DFT results

| crystal | space group | functional | remark | alloy formation enthalpy from the C2/m parent compounds Ba₂La₂O₂S₃ and Ba₂La₂O₂Se₃ [meV/atom] |
|---|---|---|---|---|
| monoclinic La₂Ba₂O₂Se₂S | C2/m | r2SCAN+D3(BJ)-ATM | doubtful: it includes the strain energy of another functional's geometry | -15.59 |
| monoclinic La₂Ba₂O₂SeS₂ | C2/m | TM | - | 19.95 |